Simulation summary

- Au1 Mg6 Sn1 (P4/mmm): DFT-r2SCAN volume 20.5 Å³/atom
- Ga3 Ru1 Sc2 (P63/mmc): DFT-r2SCAN volume 16.6 Å³/atom
- Mo3 Nb4 Ti2 (P-3m1): DFT-r2SCAN volume 16.8 Å³/atom
- F12 Rb6 Zr1 (R-3): DFT-r2SCAN volume 22.2 Å³/atom
- Co1 Ga2 La1 Mg1 (P4/mmm): DFT-r2SCAN volume 20.0 Å³/atom
- Cs2TcI6 (Fm-3m): r²SCAN+rVV10 volume 41.0 Å³/atom
- Rh2 Si1 Sr2 (C2/c): DFT-r2SCAN volume 22.6 Å³/atom
- In4 Mg1 Ni1 (Cmcm): DFT-r2SCAN volume 21.5 Å³/atom